Simulation summary

| compound | space group | functional | result |
|---|---|---|---|
| Li$_9$Mg$_3$Ir$_4$ | Pm$\bar{3}$m, cubic | DFT (r2SCAN) | net magnetization 0.00 μ_B/atom |
| LiCr$_2$Be$_3$ | P6$_3$/mmc, hexagonal | DFT (r2SCAN) | elastic shear modulus 68 GPa; modulus of elasticity in tension 161 GPa |